Q: What does SevenNet-0 (machine-learned potential) give for trigonal IrRu7W2 [P3m1, no. 156]?
A: The volume is 14.6 Å³/atom.

Q: What does MACE-MPA-0 (machine-learned potential) give for Zn2SnTe3 [P-3m1]?
A: The volume is 26.6 Å³/atom.

Q: What does GAM give for cubic YbKBr3 [Pm-3m, no. 221] (biaxial ε_∥ = -0.75%, (111) plane)?
A: The volume is 37.1 Å³/atom.

Q: What does PBEsol give for tetragonal Cu2NiIr3 [P4mm, no. 99]?
A: The volume is 12.7 Å³/atom.